Simulation summary

1. Pt2Cu3 (P63/mmc): DFT (r2SCAN) shear modulus G 77 GPa, E 205 GPa
2. CuSc2Te4 (Fd-3m): DFT (r2SCAN) shear modulus G 17 GPa, E 47 GPa
3. TbPoF (P213): DFT (r2SCAN) shear modulus G 20 GPa, E 54 GPa
4. Ca4Ti5N9 (C2/m): DFT (r2SCAN) shear modulus G 114 GPa, E 271 GPa